Computed values

wurtsalt ZnZrN2 [P3m1] by DFT-HSE06 -> calculated minimum direct band gap 3.94 eV
CuLaPbSe3 [Pnma, no. 62] by DFT-HSE06 -> calculated minimum direct band gap 1.72 eV, calculated Eg (with SOC) 1.39 eV, density 7.12 g/cc, E_compound − E_competing phases 23 meV atom⁻¹